* Cr2 Mo1 N4 V1 (P3m1), ε_biax = +2.4% in the (0001) plane: PBEsol N(E) within ~0.2 eV of EF 0.565 states/eV per atom, strain energy Es 21.51 meV/atom, average in-plane stress (tensile positive) 16.19 GPa
* Ba1 Pd1 Si3 (I4mm): PBEsol N(E) within ~0.2 eV of EF 0.361 states/eV per atom, unscreened plasma energy averaged over polarisation directions 4.900 eV, bare in-plane plasma frequency ωp,ab 5.380 eV, Drude plasma frequency for light polarized along c 3.763 eV, product of resistivity and electron mean free path, averaged over directions 15.45 10⁻¹⁶ Ω m², ρ0λ within the basal plane 13.24 10⁻¹⁶ Ω m²
* Cu2Sb-type manganese aluminum germanide (P4/nmm), uniaxially strained by +2% along [001], zero transverse strain: WC N(E) within ~0.2 eV of EF 0.411 states/eV per atom, spin polarization near the Fermi level 10.04 %, max. atomic spin moment ms 2.162 μ_B; vs lab value: unstrained MnAlGe (Cu2Sb type, P4/nmm): ordered moment = 1.7 μB (for Mn, M(I) site)
* Hf1 Rh1 (Pmma): r2SCAN N(E) within ~0.2 eV of EF 0.735 states/eV per atom, avg. Fermi velocity vF 4.972 10⁵ m/s, unscreened plasma energy averaged over polarisation directions 5.780 eV, product of resistivity and electron mean free path, averaged over directions 8.461 10⁻¹⁶ Ω m²
* B2 NiMn: rSCAN N(E) within ~0.2 eV of EF 0.560 states/eV per atom, avg. Fermi velocity vF 4.075 10⁵ m/s, spin polarization near the Fermi level -42.67 %, max. atomic spin moment ms 3.849 μ_B
* Cu2Ga2S5 (P-3m1): LDA N(E) within ~0.2 eV of EF 0.474 states/eV per atom
* Ba2CuAl (R3m): HSE06 N(E) within ~0.2 eV of EF 0.587 states/eV per atom, avg. Fermi velocity vF 3.084 10⁵ m/s
* Al1 Cu2 Pt1 (Pmm2): PBEsol N(E) within ~0.2 eV of EF 0.335 states/eV per atom, avg. Fermi velocity vF 7.104 10⁵ m/s, VRH shear modulus G 63.76 GPa, Young's modulus (Voigt–Reuss–Hill average) 171.0 GPa, unscreened plasma energy averaged over polarisation directions 6.452 eV, product of resistivity and electron mean free path, averaged over directions 9.758 10⁻¹⁶ Ω m²
* YAu2Si2 (I4/mmm): BEEF-vdW N(E) within ~0.2 eV of EF 0.246 states/eV per atom
* C1 Sc3 Zn1 (P6₃/m), in the unit cell of Sc₃ZnO: revTPSS N(E) within ~0.2 eV of EF 0.671 states/eV per atom
* Au1 Ba2 Cu1 (R3m): r²SCAN+SOC N(E) within ~0.2 eV of EF 0.689 states/eV per atom, avg. Fermi velocity vF 3.406 10⁵ m/s
* Pb5C4Ge (I-4m2): r²SCAN+rVV10 N(E) within ~0.2 eV of EF 0.133 states/eV per atom